NbTaC2 (No. 187), under biaxial strain of -1.6% in the (0001) plane by PBE => density of states within about 0.2 eV of the Fermi level 0.791 states/eV per atom, mean Fermi velocity 3.472 10⁵ m/s, energy relative to the unstrained cell 11.86 meV/atom, mean in-plane stress, positive in tension -10.29 GPa
Ti2CN (P4/mmm) by PBE => elastic constant C13 126.0 GPa, elastic constant C33 543.9 GPa, elastic constant C44 192.7 GPa
PbGeSe2 (No. 99) by SCAN => calculated band gap 0.15 eV
AuLa4LiO8 (No. 65) by r2SCAN0 => calculated band gap 3.59 eV
sillimanite (Al2SiO5) (No. 62), ε_[001] = +2%, uniaxial by PBEsol => longest distance from Si to its first shell of neighbours 1.656 Å, mean transverse strain -0.520 %
Ge7Se6Te (No. 12) by LDA => volume 21.6 Å³ per atom
LiVF4 (I41md), +3.6% biaxial strain in the (100) plane, other dimensions held by PBE => magnetic moment 0.33 μB per atom
Ni4Pt2FeMn (No. 12), ε_[001] = +1.5%, uniaxial by PBE => volume 12.8 Å³ per atom